Simulation summary

[DFT-r2SCAN] Mg2Au2Sr3P4 (P-3m1, trigonal), using the Sr3Ag2Mg2P4 cell parameters: nearest-neighbor distance averaged over all atoms = 2.739 angstrom, mean Au-site bond distance (CN = 3) = 2.520 angstrom
[DFT-PBEsol] ordered Ge0.5Si3.5C (R3m, rhombohedral), -3% biaxial strain in (0001), no Poisson relaxation: nearest-neighbor distance averaged over all atoms = 2.090 angstrom, shortest Si–neighbor distance in the first coordination shell = 1.875 angstrom, largest Si–ligand distance in the first coordination shell = 2.310 angstrom